Simulation summary

* CuBiSeO (100) (space group P4/nmm), t_film = 4.0 Å: DFT (PBE) ionization potential (IP) 3.92 eV
* Ga3PAs2 (space group Imm2), (010) surface, 11.8 Å film: HSE06@PBE ionization potential (IP) 5.37 eV
* Si3C2Ge (100) (space group Imm2), t_film = 8.0 Å: DFT (PBEsol) ionization potential (IP) 5.19 eV
* B1 RbCl (001), t_film = 10.0 Å: DFT (PBE) ionization potential (IP) 6.00 eV